CsAu$_{2}$F$_{7}$ [Aea2]
functional: r2SCAN
net magnetic moment: 0.00 μB per atom

beta-GaS [P63/mmc]
functional: vdW-DF-cx
net magnetic moment: 0.00 μB per atom

PbSb$_{2}$Te$_{4}$ [R$\bar{3}$m]
functional: r²SCAN+rVV10
net magnetic moment: 0.00 μB per atom

Cs2TeBr6 [P-3m1]
functional: r2SCAN
net magnetic moment: 0.00 μB per atom